Co17Ni12(110) surface [I-43m, #217] by r2SCAN => r²SCAN ΔE_ads(O) -0.81 eV, r²SCAN ΔE_ads(C) 2.09 eV, r²SCAN adsorption energy difference ΔE_C* − ΔE_O* 2.90 eV